{"compound": "individual copper atom adsorbed on the (0001) surface of titanium under an equibiaxial compressive strain of 1.5%", "method": "RPBE", "remark": "the same calculation in r2SCAN+rVV10 missed its lab check on metal adatoms", "E_ads (vs. isolated atom, negative = bound) [eV]": -3.061}
{"compound": "single adsorbed phosphorus atom on bare (0001)-oriented theta-TaN terminated by its tantalum plane", "method": "rev-vdW-DF2", "remark": "not checked against measurements", "E_ads (vs. isolated atom, negative = bound) [eV]": -6.158}
{"compound": "single Mo adatom on Co(0001) with Pd in a quarter of its top layer", "method": "RPBE", "remark": "the same calculation in r2SCAN+rVV10 missed its lab check on metal adatoms; functionals disagree on its spin; the added element's arrangement is assumed", "E_ads (vs. isolated atom, negative = bound) [eV]": -3.560}
{"compound": "a single Ru adatom on W(211)", "method": "GGA-PBEsol", "remark": "the same calculation in r2SCAN+rVV10 missed its lab check on metal adatoms", "E_ads (vs. isolated atom, negative = bound) [eV]": -7.720}
{"compound": "single Mo adatom on Ta(110) with Ga in a quarter of its top layer", "method": "r2SCAN+rVV10", "remark": "this method missed its lab check on metal adatoms; the added element's arrangement is assumed", "E_ads (vs. isolated atom, negative = bound) [eV]": -4.925}
{"compound": "single Mo adatom on Cu(111) with Pb in a quarter of its top layer", "method": "r2SCAN+rVV10", "remark": "this method missed its lab check on metal adatoms; the adatom is metastable, as it's lower once it enters or rearranges the surface; functionals disagree on its spin; the added element's arrangement is assumed", "E_ads (vs. isolated atom, negative = bound) [eV]": -2.743}
{"compound": "lone tungsten adatom on monolayer WSe2", "method": "GGA-PBEsol", "remark": "the same calculation in r2SCAN+rVV10 missed its lab check on metal adatoms; the adatom is metastable, as it's lower once it enters or rearranges the surface", "E_ads (vs. isolated atom, negative = bound) [eV]": -1.544}
{"compound": "a single Co adatom on monolayer h-BN", "method": "HSE06+D3(BJ)//r2SCAN+rVV10", "remark": "the same calculation in r2SCAN+rVV10 missed its lab check on metal adatoms", "E_ads (vs. isolated atom, negative = bound) [eV]": -0.174}
{"compound": "a single Rh adatom on one layer of pseudomorphic Rh on Ir(111)", "method": "GGA-PBEsol", "remark": "the same calculation in r2SCAN+rVV10 missed its lab check on metal adatoms; functionals disagree on its spin; the added element's arrangement is assumed", "E_ads (vs. isolated atom, negative = bound) [eV]": -4.852}
{"compound": "one W adatom on a bare (010)-oriented NiSi surface (Pnma cell with its shortest axis along b)", "method": "RPBE", "remark": "the same calculation in r2SCAN+rVV10 missed its lab check on metal adatoms; the thin slab distorts; the surface is metastable, as it has a lower form", "E_ads (vs. isolated atom, negative = bound) [eV]": -6.327}
{"compound": "C_1 on Ag(111)", "method": "RPBE", "remark": "not checked against measurements", "E_ads (vs. isolated atom, negative = bound) [eV]": -2.917}
{"compound": "Cu_1 on Pd(100)", "method": "r2SCAN+rVV10", "remark": "this method missed its lab check on metal adatoms; the slab's magnetism may be an artefact", "E_ads (vs. isolated atom, negative = bound) [eV]": -3.774}
{"compound": "a single Cu adatom on bare MgO(100)", "method": "r2SCAN+rVV10", "remark": "this method missed its lab check on metal adatoms", "E_ads (vs. isolated atom, negative = bound) [eV]": -1.364}
{"compound": "Pd_1 on Ni(111)", "method": "r2SCAN+rVV10", "remark": "this method missed its lab check on metal adatoms", "E_ads (vs. isolated atom, negative = bound) [eV]": -3.756}
{"compound": "a single Os adatom on monolayer MoS2", "method": "r2SCAN+rVV10", "remark": "this method missed its lab check on metal adatoms", "E_ads (vs. isolated atom, negative = bound) [eV]": -2.911}
{"compound": "a single Ag adatom on Ru(0001)", "method": "RPBE", "remark": "the same calculation in r2SCAN+rVV10 missed its lab check on metal adatoms", "E_ads (vs. isolated atom, negative = bound) [eV]": -2.142}